DFT results

- InGaZnO4 in the amorphous phase, O atom (bonded to 2 In, 1 Ga and 1 Zn; 2.75 Å from the defect) at an O vacancy holding two H (charge 0; as one H on metal and a hydroxyl; the missing O was bonded to 3 In; nearest metals In at 2.0 Å, In at 2.1 Å, In at 2.3 Å, Zn at 3.0 Å and Zn at 3.2 Å): DFT-r2SCAN (remark: such values missed their lab check; a learned potential made the glass; it may ionize in a larger cell; includes a lasting rearrangement of the glass) NQCC C_Q for ¹⁷O 1.81 MHz, ηQ 0.44